{"compound": "K2S5Sn2", "space_group": "C2/c", "method": "r2SCAN+D3", "volume [Å³ per atom]": 26}